When Ta<sub>5</sub>Pd (110) (space group P4/mmm) (9.3 Å thick film) is calculated with DFT (LDA) (remark: doubtful: it includes the strain energy of another functional's geometry), the surface energy per unit area is 2.81 J/m².